Calculated properties

[rev-vdW-DF2] SiCl* on Rh(111) (remark: this method missed its lab check): formation energy referenced to gas-phase SiH4, HCl and H2 = -2.87 eV
[r²SCAN] one added water molecule (whole or as two hydroxyls) in amorphous In-Zn oxide (In:Zn = 1:5), at a site beside a void where it rests at charge 0 as two hydroxyls, with O bonded to Zn at 1.98 Å, Zn at 2.01 Å, In at 2.25 Å, and O bonded to Zn at 1.98 Å, In at 2.24 Å, Fermi level at the conduction band minimum, against water vapour (remark: a learned potential made the glass; not checked against measurements, and a related check on crystals missed; without dispersion; one site in one model): defect formation energy E^f[X^q] for q = 0 = -2.00 eV
[rev-vdW-DF2] CHC* on Mo(110) (remark: this method missed its lab check): ΔE_form (ref. CH4(g) and H2(g)) = 1.04 eV
[r²SCAN] self-trapped holes (a peroxide at charge +2) in amorphous In-Ga-Zn oxide (In:Ga:Zn = 1:3:2), on atoms within a few Å of an O site at the top of the valence band, originally bonded to Zn at 1.93 Å, Zn at 2.07 Å, In at 2.09 Å, Zn at 2.14 Å, Fermi level at the conduction band minimum, against the perfect film (remark: a learned potential made the glass; not checked against measurements, and a related check on crystals missed; a single hole may be bound too weakly; one site in one model; the holes would rather be in the valence band): defect formation energy E^f[X^q] for q = +1 = 1.91 eV